DFT results

- C49 hafnium disilicide [Cmcm, orthorhombic], at 16 GPa: MACE-MPA-0 (machine-learned potential) lowest optical phonon at the zone centre (negative if imaginary) 124.3 cm⁻¹
- Ga2NAs [P3m1, trigonal]: r2SCAN resistivity from phonons at 300 K (in the basal plane) 38.77 μΩ cm, resistivity from phonons at 300 K (along c) 63.03 μΩ cm, electron-phonon coupling constant λ 0.243, electrons' mean free path at 300 K 14.62 nm